Calculated properties

r2SCAN with HSE06 band edges gives the Ir_Ga defect in zinc-blende gallium(III) phosphide (at the chemical-potential limit giving the lowest formation energy, Δμ(Ir) = -0.95 eV, Δμ(Ga) = -0.28 eV (elemental references)) (remark: not checked against measurements) a defect formation enthalpy with the Fermi energy at midgap of 2.40 eV. r2SCAN with HSE06 band edges gives the Pb_Ge defect in α-quartz germania (space group P3_121, #152) (μ_i = μ_i(pure element) for every species) (remark: not converged with the cell's size; not checked against measurements) a defect formation enthalpy with the Fermi energy at midgap of 3.61 eV and a lowest-formation-energy charge state at midgap of 0.00 e.